Calculated properties

Task: estimate the DFT-r2SCAN result for the (11-20) surface of Al5P2As3 (space group R3m) (5.9 Å film).
Answer: electron affinity (EA) 5.01 eV

Q: What does DFT-PBE give for an Au-for-Co substitution (Au_Co) in CoNiB₂ (space group No. 38) (25% Au)?
A: The near-Fermi-level density of states (DOS, window half-width ≈ 0.4 eV) is 0.401 states/eV per atom.

Q: What does DFT-PBEsol give for Sb2MnFeO6 (space group R3) (remark: not the ground state)?
A: The net spin moment is 0.70 μB/atom.

Q: What does DFT-PBEsol give for the (100) facet of MnCoB₂ (space group No. 31) (6.0 Å film)?
A: The γ_surf is 3.36 J/m2.

Task: estimate the DFT-PBE result for a (110)-cut slab of GeSe₂ (about 7 Å thick, with O for the outermost Se).
Answer: work function 4.76 eV

Task: estimate the LAK result for a Cd-for-Li substitution (Cd_Li) in LiAuSn₂ (space group No. 164) (1 in 9).
Answer: near-Fermi-level density of states (DOS, window half-width ≈ 0.4 eV) 0.322 states/eV per atom

Q: What does DFT-PBEsol give for the (100) surface of In2TeS (space group Pmn21) (4.2 Å film) (remark: doubtful)?
A: The calculated VBM–CBM gap is 0.95 eV.

Task: estimate the rev-vdW-DF2 result for W₃S₄Se₂ (space group No. 8).
Answer: unit-cell parameter a 12.78 Å, b-axis lattice constant 3.217 Å and c-axis lattice parameter 9.765 Å